Formula	Symmetry	Case	Theory	Remark	Result
Br at the coincidence interface of Cu(111) with β-Si3N4(0001)	-	one solute atom per 0.50 nm², matched at 9:1 surface cells, rotated by 0°, Si3N4 strained by -0.3% and -0.3%	r2SCAN	not checked against measurements; an idealized interface, with no sites tried inside the Si3N4	segregation energy from a substitutional site in bulk Cu (negative if bound) (most stable site) -1.48 eV
CO adlayer on Al-terminated D0₂₃ ZrAl3(110)	-	1.47 nm² surface supercell	rev-vdW-DF2	not checked against measurements	mean adsorption energy per adsorbate (negative if bound) (12.2 per nm²) -0.73 eV
tetragonal rutile tin dioxide	-	substitutional Hg on the Sn site, charge state -1, total spin 1/2, point group close to C2h	DD-PBE0 on HSE06 geometries	-	net spin on all the Hg atoms 0.28 electrons; net spin on all the O atoms 0.71 electrons; net spin on all the Sn atoms 0.00 electrons
LaAlO3 in the amorphous state	-	reaction La-O + HBr → La-Br + H-O of one molecule with one La-O bond, at one representative 2.36 Å La–O bond, attacked La coordinated by 8 O, leaving O by 4 La at 106°, 106° and 112° to that bond	PBE0-D3(BJ) on r2SCAN+rVV10 geometries	the same calculation in r2SCAN+rVV10 missed its lab check on reaction energies; a learned potential made the glass; other bonds change too; the search is unsure in glasses with a metal; the molecule falls apart with no barrier; the attacked bond doesn't fully break; includes a lasting rearrangement of the glass	reaction energy (from the free gas and the empty glass, negative if favourable) 0.71 eV
amorphous indium-zinc oxide (2:1 In:Zn)	-	O atom (bonded to 4 In; 2.32 Å from the defect) at an O vacancy (charge +2; the missing O was bonded to 3 In and 1 Zn; nearest metals In at 2.3 Å, Zn at 2.4 Å, In at 2.7 Å, In at 2.8 Å and In at 3.0 Å)	LAK on r2SCAN geometries	such values missed their lab check; a learned potential made the glass; includes a lasting rearrangement of the glass	quadrupole coupling C_Q of ¹⁷O -2.02 MHz
amorphous gallium-zinc oxide (5:1 Ga:Zn)	-	Ga atom (neighbours O at 1.86, 1.87 and 1.93 Å; H at 1.53 Å; nearest metal Ga at 2.81 Å; 1.53 Å from the defect) at interstitial H (charge -1; as H on metal; nearest metals Ga at 1.5 Å, Zn at 2.2 Å, Ga at 2.7 Å, Ga at 3.0 Å and Ga at 3.3 Å)	LAK on r2SCAN geometries	such values missed their lab check; a learned potential made the glass; usually not the lowest form at this charge; includes a lasting rearrangement of the glass	quadrupole coupling C_Q of ⁷¹Ga -32.2 MHz; field-gradient asymmetry η 0.72
gaseous Ge(SH)4	-	name: tetrakis(sulfanyl)germane	binary-encounter-Bethe (BEB) theory on G0W0 levels//ωB97X-D3(BJ)	not checked against measurements	electron energy at the peak of the ionization cross section 60 eV
adsorbed SiHI2 on the Si-terminated tetragonal-phase MoSi2(112) slab with a preadsorbed PF3 coverage of 4.0 nm⁻²	-	1.24 nm² surface supercell	rev-vdW-DF2	the layer rearranges into a lower form than its reference; an adsorbed state may be short-lived; the layer has a lower arrangement that the search missed; the search may have missed a lower arrangement of the layer	net Bader charge on the adsorbate -0.18 e; work function change on adsorption 0.39 eV; highest harmonic wavenumber of the adsorbate 2139 cm-1
amorphous Ga-Zn oxide (Ga:Zn = 1:2)	-	Ga atom (bonded to 4 O; 3.03 Å from the defect) at an O vacancy holding two H (charge +2; as one H on metal and a hydroxyl; the missing O was bonded to 1 Ga and 3 Zn; nearest metals Zn at 1.7 Å, Zn at 2.0 Å, Zn at 2.9 Å, Ga at 3.0 Å and Zn at 3.1 Å)	HSE06 on r2SCAN geometries	such values missed their lab check; a learned potential made the glass; includes a lasting rearrangement of the glass	quadrupole coupling C_Q of ⁷¹Ga 17.2 MHz
Si3N4/GaN stack with interfaces on the polar GaN faces	-	Si atom (bonded to 4 N at 1.70 to 1.78 Å; 3.4 Å from the defect's centre; 3.2 Å into the amorphous Si3N4 from the interface at the N face (000-1) of GaN) at an N vacancy (charge +1; 4.0 Å into the amorphous Si3N4 from the interface at the N face (000-1) of GaN) in a stack	HSE06	one small model of the interface	intrinsic-atomic-orbital (IAO) charge of Si (ground state) 1.45 e
W on Hf's site near the interface of amorphous HfO2 on monolayer WSe2	-	3.4 Å into the amorphous HfO2 from interface 1, at a site bonded to 6 O	HISS	one site in one model; shallow levels aren't counted	stable charge with the Fermi level at the VBM of monolayer WSe2 2 e; stable charge with the Fermi level at the CBM of monolayer WSe2 0.00 e
bulk crystalline CuCl	F-43m	etch reaction CuCl(s) + iPrOH(g) → Cu(OiPr)(g) + HCl(g)	r2SCAN+rVV10	-	overall reaction energy per atom removed 3.91 eV
In-Ga-Zn oxide (amorphous, 1:1:2 metal atomic ratio)	-	O atom (neighbours In at 2.04 Å (which has 5 O), In at 2.12 Å (6 O), In at 2.23 Å (6 O), Zn at 2.25 Å (5 O); 3.05 Å from the defect) at an O vacancy (charge +2; the missing O was bonded to 2 In, 1 Ga and 1 Zn; nearest metals In at 2.3 Å, Zn at 2.5 Å, Ga at 2.8 Å, In at 2.8 Å and Ga at 3.0 Å)	r2SCAN	such values missed their lab check; a learned potential made the glass	quadrupole coupling C_Q of ¹⁷O -3.73 MHz; field-gradient asymmetry η 0.55
amorphous Al2O3 with no surface termination	-	one impact of a neutral 15 eV Ar atom, perpendicular impact on a slab at 0 K, lateral offsets of 0.79 Å from O lying 0.6 Å below the uppermost host atom and 0.88 Å from Al lying 1.2 Å below it, depth negative above that atom	r2SCAN molecular dynamics	the total energy wasn't well conserved; one trajectory, not a mean; a learned potential made the glass	kinetic energy of the projectile (at 70.8 fs) 1.51 eV; kinetic energy of the projectile (at 93.1 fs) 1.57 eV; kinetic energy of the projectile (at 117.1 fs) 1.56 eV
transition state of the gas-phase protolysis Si(CH3)3(N(CH3)2) + HBr → SiBr(CH3)2(N(CH3)2) + CH4	-	via the spin-singlet route	ωB97X-D3(BJ)	-	H-C distance (forming bond) 1.25 Å; H-C Mayer bond order (forming bond) 0.51
grain-boundary diffusion of Co along the Σ11 (113)[1-10] symmetric tilt boundary of fcc Cu	-	-	r2SCAN	this method missed its lab check	energy of the substitutional Co above the most stable state of Co there 0.00 eV; energy of the pair of substitutional Co and a vacancy on Cu sites above the most stable state of Co there 0.98 eV; energy of the Co interstitial or interstitialcy above the most stable state of Co there 2.01 eV